Simulation summary

At the DFT (r2SCAN) level, HgAg₂SiSeTe₃ (Cm, monoclinic) shows a hole mass (harmonic mean over directions) of 0.190 m_e.
At the BLYP level, ZnCd₃Te₄ (R3m, rhombohedral) shows a mean electron effective mass of 0.06 m_e.
At the DFT-LDA level, V₃Ti (P4/mmm, tetragonal) shows a theoretical band gap of 0.00 eV.
According to DFT (r2SCAN), Zn₂CdTe₃ (Cc, monoclinic) has a static dielectric constant of 10.7.